Computed values

- Mn3Co (P63/mmc), Ni substituting for Mn, 1 in 18: mBEEF (remark: doubtful: it includes the strain energy of another functional's geometry) energy of substitution -0.38 eV